(0001) trigonal Ta2MoCo9 surface in P-3m1, 18.6 Å film
functional: OFR2
density of states within about 0.2 eV of the Fermi level: 1.055 states/eV per atom

(101) tetragonal ordered Ba2.5Ca0.5Mg2 surface in P4/mmm, 8.4 Å film
functional: LDA
remark: doubtful
density of states within about 0.2 eV of the Fermi level: 1.058 states/eV per atom